Simulation summary

Within MS1, NbSn$_2$PtTe$_7$Se (space group Pm) (uniaxial [001] strain of -2.25%, laterally clamped) is found to have a N(E) within ~0.4 eV of E$_F$ of 0.514 states/eV per atom.
bcc Fe (space group Im-3m) (spins up-up-down) was studied in MS-B86bl, where its N(E) within ~0.4 eV of E$_F$ equals 1.032 states/eV per atom, its spin polarization P close to the Fermi level equals 11.37 %, its maximum spin magnetic moment on a single atom equals 2.199 μ_B and its relative energy ΔE (FM start = 0) equals 99.58 meV per Fe atom. When Fe (Im-3m) is measured, the ordered moment is 2.2 μB (for Fe, polarized neutron diffraction).